| Formula | Case | Method | Remark | XPS chemical shift of Zn 2p3/2 from the substrate component [eV] | ΔBE_initial(Zn 2p3/2) vs. substrate peak [eV] | Screening component of the substrate-referenced zinc 2p3/2 binding-energy shift [eV] |
|---|---|---|---|---|---|---|
| ZnO(10-10) (wurtzite), fluorinated, 11.9 F per square nanometre | surface Zn atom (bonded to O and 2 F, and to F of the adsorbate; 1.2 Å below the adsorbate-free surface's top heavy atom) beside intact adsorbed MoF6, adsorption density 0.75 nm⁻² | r²SCAN ΔSCF on r²SCAN+rVV10 geometries | its lab check passed, but had no case like this; the surface is metastable, as it has a lower form; partly dissociated, with a bond stretched by over 18%; at best metastable, as a reacted form is lower; a bond of the surface opens | 0.44 | -0.42 | 0.86 |